r2SCAN-D4//ωB97X-D3(BJ) gives the gas-phase ion-pair formation e⁻ + Nb(NtBu)H → Nb(NtBu)⁺ + H⁻ + e⁻ (remark: not checked against measurements) a thermochemical threshold at 0 K of 8.56 eV. PBE0-D3(BJ)//ωB97X-D3(BJ) predicts that the electron-induced heterolytic cleavage ScH2 → ScH⁺ + H⁻ in the gas phase (remark: not checked against measurements) has a thermochemical threshold at 0 K of 8.37 eV. B2GP-PLYP-D3(BJ)//ωB97X-D3(BJ) gives the gas-phase ion-pair formation e⁻ + Mo(NtBu)Cl2 → Mo(NtBu)Cl⁺ + Cl⁻ + e⁻ (remark: not checked against measurements; spin-contaminated) a thermochemical threshold at 0 K of 8.11 eV. B2GP-PLYP-D3(BJ)//ωB97X-D3(BJ) gives the electron-induced heterolytic cleavage PbOF → PbF⁺ + O⁻ in the gas phase (remark: not checked against measurements) a thermochemical threshold at 0 K of 8.76 eV. ωB97M-V//ωB97X-D3(BJ) gives the gas-phase ion-pair formation e⁻ + Zr(vinyl)(OMe)3 → Zr(OMe)3⁺ + C2H3⁻ + e⁻ (remark: not checked against measurements) a thermochemical threshold at 0 K of 8.62 eV. CCSD(T)//ωB97X-D3(BJ) gives the gas-phase dissociative electron attachment e⁻ + SeMeBr → SeBr + CH3⁻ (remark: not checked against measurements) a thermochemical threshold at 0 K of 2.49 eV. CCSD(T)//ωB97X-D3(BJ) predicts that CHCl⁺ formation from gas-phase HCOCl (e⁻ + HCOCl → CHCl⁺ + O + 2e⁻) (remark: not checked against measurements) has a thermochemical threshold at 0 K of 16.83 eV. PBE0-D3(BJ)//ωB97X-D3(BJ) predicts that the gas-phase dissociative ionization e⁻ + GeH3(iPr) → GeH3 + iPr⁺ + 2 e⁻ (remark: not checked against measurements) has a thermochemical threshold at 0 K of 10.27 eV. r2SCAN-D4//ωB97X-D3(BJ) gives dissociative electron attachment to gas-phase GeF3(OH) forming OH⁻ and GeF3 (remark: not checked against measurements) a thermochemical threshold at 0 K of 2.60 eV. B2GP-PLYP-D3(BJ)//ωB97X-D3(BJ) gives the SnBr⁻ + H dissociation channel of electron attachment to an isolated SnHBr molecule (remark: not checked against measurements) a thermochemical threshold at 0 K of 1.04 eV. CCSD(T)//ωB97X-D3(BJ) gives the gas-phase dissociative electron attachment e⁻ + WO2H2 → WO2H⁻ + H (remark: not checked against measurements; some of this molecule's thresholds have a large triples correction; a ground state's spin is unsure) a thermochemical threshold at 0 K of 1.36 eV. PBE0-D3(BJ)//ωB97X-D3(BJ) gives the gas-phase dissociative ionization e⁻ + Ta(O)H(OiPr)2 → TaO(OiPr)2 + H⁺ + 2 e⁻ (remark: not checked against measurements) a thermochemical threshold at 0 K of 17.01 eV. PBE0-D3(BJ)//ωB97X-D3(BJ) predicts that the gas-phase dissociative ionization e⁻ + WCp(CO)2 → WCp(CO) + CO⁺ + 2 e⁻ (remark: not checked against measurements; a ground state's spin is unsure) has a thermochemical threshold at 0 K of 16.60 eV. PBE0-D3(BJ)//ωB97X-D3(BJ) gives the loss of O⁻ from CoO(OH)2 on gas-phase electron attachment to leave neutral Co(OH)2 (remark: not checked against measurements) a thermochemical threshold at 0 K of 0.91 eV. r2SCAN-D4//ωB97X-D3(BJ) predicts that the gas-phase dissociative ionization e⁻ + GeMeI3 → GeI3⁺ + CH3 + 2 e⁻ (remark: not checked against measurements) has a thermochemical threshold at 0 K of 10.32 eV. CCSD(T)//ωB97X-D3(BJ) gives the gas-phase dissociative electron attachment e⁻ + Ga(OEt) → Ga⁻ + OEt (remark: not checked against measurements; an atom's spin-orbit lowering may be too small; a structure keeps a stray imaginary mode) a thermochemical threshold at 0 K of 3.88 eV. PBE0-D3(BJ)//ωB97X-D3(BJ) predicts that the gas-phase reaction e + H2NCH2CH2NH2 → NH2CH2CH2NH + H⁺ + 2e (parent molecule: ethylenediamine) has a thermochemical threshold at 0 K of 17.68 eV. B2GP-PLYP-D3(BJ)//ωB97X-D3(BJ) gives the gas-phase dissociative ionization e⁻ + MoH2Cl4 → MoHCl4⁺ (rearranged) + H + 2 e⁻ (remark: not checked against measurements; the neutral has a lower form) a thermochemical threshold at 0 K of 9.75 eV. PBE0-D3(BJ)//ωB97X-D3(BJ) predicts that the gas-phase ion-pair formation e⁻ + AlMe(OMe) → AlMe⁺ + OCH3⁻ + e⁻ (remark: not checked against measurements) has a thermochemical threshold at 0 K of 9.59 eV. B2GP-PLYP-D3(BJ)//ωB97X-D3(BJ) predicts that the reaction AlCl(NiPr2)(g) + e⁻ → AlCl⁺(g) + NiPr2(g) + 2e⁻ (remark: not checked against measurements) has a thermochemical threshold at 0 K of 11.04 eV. PBE0-D3(BJ)//ωB97X-D3(BJ) gives the gas-phase ion-pair formation e⁻ + SiF(NMe2)2 → Si(NMe2)2⁺ + F⁻ + e⁻ (remark: not checked against measurements) a thermochemical threshold at 0 K of 8.79 eV. PBE0-D3(BJ)//ωB97X-D3(BJ) predicts that the gas-phase dissociative electron attachment e⁻ + MoF3Cl → MoF3⁻ + Cl (remark: not checked against measurements; a ground state's spin is unsure) has a thermochemical threshold at 0 K of 2.12 eV. B2GP-PLYP-D3(BJ)//ωB97X-D3(BJ) predicts that the loss of I⁻ from ReI2 on gas-phase electron attachment to leave neutral ReI (remark: not checked against measurements; a ground state's spin is unsure) has a thermochemical threshold at 0 K of 0.64 eV. PBE0-D3(BJ)//ωB97X-D3(BJ) gives the gas-phase dissociative ionization e⁻ + SiF2(NHtBu) → SiF(NHtBu) + F⁺ + 2 e⁻ (remark: not checked against measurements) a thermochemical threshold at 0 K of 21.97 eV. CCSD(T)//ωB97X-D3(BJ) predicts that the gas-phase dissociative electron attachment e⁻ + HSO2 → SO2 + H⁻ (remark: not checked against measurements) has a thermochemical threshold at 0 K of -0.04 eV. PBE0-D3(BJ)//ωB97X-D3(BJ) predicts that the gas-phase reaction e + RuF(CO)2 → Ru(CO)2 + F⁺ + 2e (remark: not checked against measurements) has a thermochemical threshold at 0 K of 22.21 eV. B2GP-PLYP-D3(BJ)//ωB97X-D3(BJ) predicts that the gas-phase dissociative ionization e⁻ + AlF3(py) → AlF3⁺ + pyridine + 2 e⁻ (py: pyridine) (remark: not checked against measurements) has a thermochemical threshold at 0 K of 16.26 eV. ωB97M-V//ωB97X-D3(BJ) gives the formation of the Al(O2CH)⁺/O2CH⁻ ion pair in electron collisions with free Al(O2CH)2 molecules (remark: not checked against measurements) a thermochemical threshold at 0 K of 8.58 eV. B2GP-PLYP-D3(BJ)//ωB97X-D3(BJ) predicts that the gas-phase dissociative electron attachment e⁻ + AlMe(O2CH) → Al(O2CH)⁻ (rearranged) + CH3 (remark: not checked against measurements) has a thermochemical threshold at 0 K of 1.72 eV. B2GP-PLYP-D3(BJ)//ωB97X-D3(BJ) gives the gas-phase dissociative ionization e⁻ + WCp(CO)2(NO) → WCp(CO)2⁺ + NO + 2 e⁻ (remark: not checked against measurements; a ground state's spin is unsure; spin-contaminated) a thermochemical threshold at 0 K of 11.51 eV. ωB97M-V//ωB97X-D3(BJ) gives the loss of H⁻ from CHF2CF2CH2F on gas-phase electron attachment to leave neutral CHF2CF2CHF (parent molecule: 1,1,2,2,3-pentafluoropropane) (remark: not checked against measurements) a thermochemical threshold at 0 K of 3.51 eV. r2SCAN-D4//ωB97X-D3(BJ) gives the gas-phase ion-pair formation e⁻ + Si(CH2Ph)F3 → Si(CH2Ph)F2⁺ (rearranged) + F⁻ + e⁻ (remark: not checked against measurements) a thermochemical threshold at 0 K of 10.37 eV.